Compound & Symmetry & Case & Theory & Remark & Result \\
\hline
Mn1 Ni1 Se2 & #164 & - & PET-OMat-S (machine-learned potential) & - & atomic volume 17.0 Å³ per atom \\
Nb3Te4 & P63/m & Mg substituting for Nb, 1 in 18 & r2SCAN & - & DOS near EF (about ±0.4 eV) 0.369 states/eV per atom \\
AgI (silver iodide) & #186 & neutral vacant iodine site (site 1 of 2), 32-atom cell, I-rich & HSE06+D3(BJ) & doubtful: it includes the strain energy of another functional's geometry & E_form 3.55 eV \\
Co2 Cu2 Pt1 & #12 & manganese substitutional on copper, 1 in 14 & r2SCAN & doubtful: the cells may differ in a second way, such as a distortion that only some of them made, so their differences needn't come from the stated change & a-axis lattice constant 4.372 Å; unit cell dimension b 13.20 Å; lattice constant c 2.688 Å; doped-site bond distance d_avg, averaged over the 12 nearest neighbours 2.643 Å; lattice volume change on a per-atom basis 0.806 % \\
Ag1 S4 Sc1 Ti1 & #74 & antimony substitutional on titanium, 1 in 4 & AM05 & - & theoretical HOMO-LUMO gap 0.000 eV \\
K2CuBr3 & Pnma & neutral K interstitial, 48-atom cell, from the pure elements & optB88-vdW & doubtful: it includes the strain energy of another functional's geometry & E_form 0.92 eV \\
Bi5 Sn2 Sr4 & #10 & (001) surface, 9.9 Å film & MS0 & - & work function 3.69 eV \\
Mo2 Te8 V1 W1 & #187 & neutral hydrogen interstitial defect, 36-atom cell & TM & doubtful: the moment doesn't fit the electron count, so bands are partly filled on this k-mesh & net spin magnetisation per cell 1.73 μ_B; largest single-site spin moment (m_max) 0.569 μ_B \\
ordered Hf0.8Ti0.2N & #87 & (100) surface, 10.6 Å film & MS1 & doubtful: it includes the strain energy of another functional's geometry & specific surface energy 1.97 J m-2 \\
O5 Sr2 Zn3 & - & slab model of the (010) surface, about 8 Å thick (on the ordered crystal's own axes) & r2SCAN & - & electron affinity 2.55 eV \\
ordered Cd0.5Hg0.5S0.5Se0.5 & #156 & (11-20) surface, 6.4 Å film & r2SCAN & - & theoretical smallest valence-to-conduction band gap at the same k-point 1.819 eV \\
F2 Fe2 O1 Se2 Sr2 & #139 & neutral vacant strontium site, 36-atom cell, from the pure elements & HSE06 & doubtful: it includes the strain energy of another functional's geometry & E_form 6.72 eV \\